| Crystal | Symmetry | Case | Functional | Remark | Isotropic ²⁹Si hyperfine parameter A_iso [MHz] | Axial component b of the ²⁹Si hyperfine tensor (A∥ = a + 2b) [MHz] |
|---|---|---|---|---|---|---|
| diamond cubic Si | No. 227 | Ag_Si center, charge -1, spin 1, about C3v symmetry, nucleus: Si with 4 Si at 2.36 Å, 7.69 Å from the atom with the most spin, mean of 6 alike | r2SCAN on HSE06 geometries | the ground state is unsure; the isotropic part lacks core polarization | -5.53 | -1.01 |